Crystal  System  Theory  Remark  Result
clean anatase TiO2(101) surface  surface Ti atom (bonded to 5 O, and to N of the adsorbate; 0.8 Å below the adsorbate-free surface's top heavy atom; one of 2 alike) beside the adsorbed product of the step Hf(NMe2)4 → Hf(NMe2)3* + NMe2*, coverage 0.86 per nm²  r²SCAN+rVV10  the product may have lower forms  distance from Ti to its nearest bonded O neighbour 1.88 angstrom; maximum bond distance r_max(Ti–O) 2.10 angstrom; Ti–N bond length to the adsorbate 2.13 angstrom
(111) surface of TiN with a full oxygen overlayer where the next nitrogen layer would lie and hydrogen on every third oxygen atom  surface Ti atom (bonded to 3 O, and to F of the adsorbate; 0.6 Å above the adsorbate-free surface's top heavy atom) beside adsorbed atomic F, coverage 1.08 per nm²  r²SCAN+rVV10  an idealized termination; a bond of the surface opens  distance from Ti to its nearest bonded O neighbour 1.79 angstrom; maximum bond distance r_max(Ti–O) 1.97 angstrom; Ti–F bond length to the adsorbate 1.78 angstrom